Simulation summary

When Ga2MoO6 (P42/mnm) is calculated with r²SCAN, the G-modulus is 104 GPa, the Young's modulus (Y) is 269 GPa, the Poisson ratio is 0.30, the crystal density is 5.93 g/cm^3, the incompressibility K is 217 GPa and the universal anisotropy index (5G_V/GR + KV/KR − 6) is 1.4.